| compound | symmetry | case | theory | remark | net magnetic moment [μB/atom] | experiment |
|---|---|---|---|---|---|---|
| VZrHf₂N₄ | Pmmm | - | PBEsol+SOC | - | 0.17 | - |
| CuAl2-type FeGe₂ | - | (110) biaxial strain, ε_∥ = +2.4%, ε_⊥ = 0 | DFT-PBEsol | - | 0.38 | - |
| TaFeF₆ | Fm3̄m | under uniaxial strain of +2% in the [001] direction | DFT-PBEsol | - | 0.38 | - |
| WIr₃O₈ | Immm | - | DFT-PBEsol | - | 0.07 | - |
| VGe₂ | P6₂22 | at the lattice parameters of TiGe₂ | hybrid DFT (HSE06) | doubtful | 0.33 | - |
| AuNiRuV | Pmmm | at the lattice parameters of VRuPtAu | DFT-PBEsol | - | 0.08 | - |
| Mn₂Ge | P6₃/mmc | -0.5% biaxial strain parallel to (0001) | DFT (LDA) | - | 1.67 | - |
| AuCrS2 | R-3m | - | WC | - | 0.00 | - |
| Ni₅Ge | Cmmm | - | DFT-PBEsol | - | 0.13 | - |
| Mn2GeS4 | I-42m | - | DFT (LDA) | - | 0.00 | - |
| PdFe₃O | Pm3̄m | at the lattice parameters of Fe₃PdN | HSE12 | - | 2.08 | - |
| WVSe₂Te₂ | P3m1 | - | rVV10 | - | 0.15 | - |
| NiFe₂W | P4/mmm | at p = 2.5 GPa | AM05 | - | 0.44 | - |
| CoRh₇ | Fm3̄m | - | LDA+SOC | not the ground state | 0.34 | - |
| CrPbF₆ | R3̄ | at the lattice parameters of CaCrF₆ | DFT-PBEsol | - | 0.25 | - |
| ZnFe₃ | R3̄m | - | DFT-PBEsol | - | 1.71 | - |
| RuRb₄O₄ | C2/m | +1.12% [100]/[010] shear strain | vdW-DF-cx | - | 0.22 | - |
| Mn₃Nb₂Sc | P4/mmm | - | DFT-PBEsol | - | 0.20 | - |
| MnSr₂I₆ | P3̄1m | - | HLE17 | - | 0.56 | - |
| Ga₃AlCo₆Sr₂ | P6̄m2 | - | DFT (r2SCAN) | - | 0.59 | - |
| L12 Mn3Pt | Pm-3m | +1.2% uniaxial strain along [110] | r2SCAN+SOC | - | 3.09 | - |
| MgCoRuTa | F4̄3m | at the lattice parameters of TaRuCoZn | r2SCAN+rVV10 | - | 0.00 | - |
| Co₄NiTa | F4̄3m | - | DFT-PBEsol | - | 0.63 | - |
| Mn₃Ge | I4/mmm | - | PBEsol+SOC | not the ground state | 1.17 | saturation moment per atom = 0.23 μB (D0_22, 298 K, composition Mn3.4Ge) |
| TaV2MoO6 | R3 | at 5 GPa | DFT-PBEsol | doubtful: it relaxed to a cell whose proportions differ from the given one's by over 8% | 0.30 | - |
| OsHBr₆ | C2/m | at p = 4 GPa | mBEEF | - | 0.00 | - |
| AgPdNi₃ | C2/c | - | r2SCAN+rVV10 | - | 0.49 | - |
| CoMn₂Si | F4̄3m | at the lattice parameters of Mn₂RuSi | DFT-PBEsol | doubtful | 0.75 | - |
| MoTiS₃Se | Cm | at the lattice parameters of TiZrS₃Se | DFT (r2SCAN) | - | 0.33 | - |
| VZrBr₆ | P3̄1m | at p = 1.5 GPa | HSE06+D3(BJ) | - | 0.00 | - |
| MoYSi | P4/nmm | - | r2SCAN+rVV10 | - | 0.13 | - |
| LiMn3S4F2 | P-3m1 | +2% uniaxial strain along [11-20] | hybrid DFT (HSE06) | - | 1.20 | - |